Calculated properties

crystal; case; method; remark; result
reaction Sc(CH3NC(CH3)NCH2)Cp2* → ScCp2* + CH3NC(CH3)NCH2* on Sc/Si-terminated ScSi(010) (axes c < a < b); -; harmonic transition-state theory on rev-vdW-DF2; "this method missed its lab check on barriers; only an estimate, as no saddle converged"; common logarithm of the rate constant of the back reaction in s⁻¹ per site, at 300 °C and unit coverages 5.0
reaction CH3* → CH2* + H* on Ni/Si-terminated NiSi(111) with 5.2 CH3 per nm² preadsorbed; simulation cell of 1.16 nm² in the surface plane; harmonic transition-state theory on r2SCAN+rVV10//rev-vdW-DF2; "the same calculation in rev-vdW-DF2 missed its lab check on clean surfaces' barriers; the layer rearranges into a higher form than its reference, and a lower one may exist"; common logarithm of the rate constant of the back reaction in s⁻¹ per site, at 300 °C and unit coverages 8.7
the reaction BH2N(C(CH3)(NCH3))(CH3)* → Me-amd* + BH2* on Co(0001); Me-amd: N,N'-dimethylacetamidinate; harmonic transition-state theory on r2SCAN+rVV10//rev-vdW-DF2; the same calculation in rev-vdW-DF2 missed its lab check on barriers; "common logarithm of the rate constant of the back reaction in s⁻¹ per site, at 300 °C and unit coverages 10.4; log10 of the reaction probability per gas-surface collision at 300 °C 0.0"
CuCl* → Cu* + Cl* on θ-CuAl2(001) (Al-terminated) with 5.5 Cu/nm² preadsorbed; simulation cell of 1.46 nm² in the surface plane; harmonic transition-state theory on rev-vdW-DF2; "this method missed its lab check on clean surfaces' barriers; the surface itself rearranges; an adsorbed state may be short-lived; the layer has a lower arrangement that the search missed; the layer rearranges into a lower form than its reference; a lower path, on which other bonds change too, may exist"; common logarithm of the rate constant of the back reaction in s⁻¹ per site, at 300 °C and unit coverages 6.6
the reaction SiH2I2* → SiH2I* + I* on Si-terminated NbSi2(10-12) precovered with 7.8 CH3 per nm²; 1.53 nm² cell; harmonic transition-state theory on r2SCAN+rVV10//rev-vdW-DF2; "the same calculation in rev-vdW-DF2 missed its lab check on clean surfaces' barriers; the surface itself rearranges; an adsorbed state may be short-lived; the saddle has no imaginary mode on a rigid slab; the layer rearranges into a higher form than its reference, and a lower one may exist; may include a further rebuilding of the surface; an earlier saddle may be higher"; common logarithm of the rate constant of the back reaction in s⁻¹ per site, at 300 °C and unit coverages -1.8
reaction C2* → 2 C* on Si-terminated HfSi(210) (axes b < c < a); -; harmonic transition-state theory on RPBE//rev-vdW-DF2; "the surface itself rearranges; the saddle has no imaginary mode on a rigid slab"; common logarithm of the rate constant of the back reaction in s⁻¹ per site, at 300 °C and unit coverages 7.6
elementary step SiH2I2* → SiHI2* + H* on the Si termination of TaSi2(10-12) at 7.9 nm⁻² Br precoverage; simulation cell of 1.53 nm² in the surface plane; harmonic transition-state theory on r2SCAN+rVV10//rev-vdW-DF2; "the same calculation in rev-vdW-DF2 missed its lab check on clean surfaces' barriers; the surface itself rearranges; the layer has a lower arrangement that the search missed; the layer rearranges into a higher form than its reference, and a lower one may exist; may include a further rebuilding of the surface; the barrier may be far too high, as the top wasn't joined to the reactant; no saddle, as the path falls straight to the products"; common logarithm of the rate constant of the back reaction in s⁻¹ per site, at 300 °C and unit coverages -2.7
reaction SiH4* + Cl* → SiH3* + HCl* on Rh(211) precovered with 5.6 Cl per nm²; simulation cell of 1.07 nm² in the surface plane; harmonic transition-state theory on r2SCAN+rVV10//rev-vdW-DF2; "the same calculation in rev-vdW-DF2 missed its lab check on clean surfaces' barriers; an adsorbed state may be short-lived; only an estimate, as no saddle converged; the slab's lower magnetic state isn't used"; common logarithm of the rate constant of the back reaction in s⁻¹ per site, at 300 °C and unit coverages -8.5
the reaction Si3H8* → SiH3SiHSiH3* + H* on Si-terminated tetragonal MoSi2(112) precovered with 1.8 C6H6 per nm²; 1.65 nm² cell; harmonic transition-state theory on r2SCAN+rVV10//rev-vdW-DF2; "the same calculation in rev-vdW-DF2 missed its lab check on clean surfaces' barriers; an adsorbed state may be short-lived"; common logarithm of the rate constant of the back reaction in s⁻¹ per site, at 300 °C and unit coverages 0.0
PF3(ads) → PF2(ads) + F(ads) on Al-terminated NiAl(100); -; harmonic transition-state theory on r2SCAN+rVV10//rev-vdW-DF2; "the same calculation in rev-vdW-DF2 missed its lab check on barriers; an adsorbate has partly split; further bonds break past the saddle"; common logarithm of the rate constant of the back reaction in s⁻¹ per site, at 300 °C and unit coverages -3.8
reaction Si3H8* → SiH3SiH2SiH2* + H* on Si-terminated IrSi(011) (axes b < a < c) precovered with 2.5 CH2CHCH2 per nm²; simulation cell of 1.57 nm² in the surface plane; harmonic transition-state theory on r2SCAN+rVV10//rev-vdW-DF2; "the same calculation in rev-vdW-DF2 missed its lab check on clean surfaces' barriers; the layer rearranges into a higher form than its reference, and a lower one may exist; an adsorbate has partly split; an adsorbed state may be short-lived; the saddle has no imaginary mode on a rigid slab; the saddle is mainly another motion than the bond's breaking"; common logarithm of the rate constant of the back reaction in s⁻¹ per site, at 300 °C and unit coverages -5.8
SiClI2* decomposition to SiI2* + Cl* on the Si termination of C49-TiSi2(021) in the a < c < b cell setting; -; harmonic transition-state theory on optB88-vdW//rev-vdW-DF2; "the same calculation in rev-vdW-DF2 missed its lab check on barriers; an adsorbate has partly split; the surface itself rearranges"; common logarithm of the rate constant of the back reaction in s⁻¹ per site, at 300 °C and unit coverages 4.5
dissociation step H2(a) → 2 H(a) over Ru(10-15) with an acac surface density of 2.4 nm⁻²; 1.69 nm² cell, acac: acetylacetonate; harmonic transition-state theory on RPBE//rev-vdW-DF2; -; "common logarithm of the rate constant of the back reaction in s⁻¹ per site, at 300 °C and unit coverages 6.7; log10 of the probability of reaction per impinging gas molecule at 300 °C, provided the layer does not block it -1.3"
cleavage of SiH3Cl* into SiH2Cl* + H* on a Mo3Si(110) slab terminated by Si and pre-covered by 3.7 N(CH3)2 per nm²; simulation cell of 1.35 nm² in the surface plane; harmonic transition-state theory on rev-vdW-DF2; "this method missed its lab check on clean surfaces' barriers; the layer rearranges into a higher form than its reference, and a lower one may exist; the search may have missed a lower arrangement of the layer"; "common logarithm of the rate constant of the back reaction in s⁻¹ per site, at 300 °C and unit coverages 12.5; log10 of the probability of reaction per impinging gas molecule at 300 °C, provided the layer does not block it 0.0"
the reaction H2* → 2 H* on Ir(111) precovered with 5.8 I per nm²; 1.03 nm² cell; harmonic transition-state theory on RPBE//rev-vdW-DF2; no saddle, as the path falls straight to the products; "common logarithm of the rate constant of the back reaction in s⁻¹ per site, at 300 °C and unit coverages 6.3; log10 of the probability of reaction per impinging gas molecule at 300 °C, provided the layer does not block it -3.6"
Al(CH3)2_ads + PtF6_ads → Al(CH3)2F_ads + PtF5_ads over Pt(111); -; harmonic transition-state theory on rev-vdW-DF2; "this method missed its lab check on barriers; a bond is so stretched that an adsorbate may be little more than its pieces; only an estimate, as no saddle converged; a reactant or product has no intact minimum"; common logarithm of the rate constant of the back reaction in s⁻¹ per site, at 300 °C and unit coverages -1.7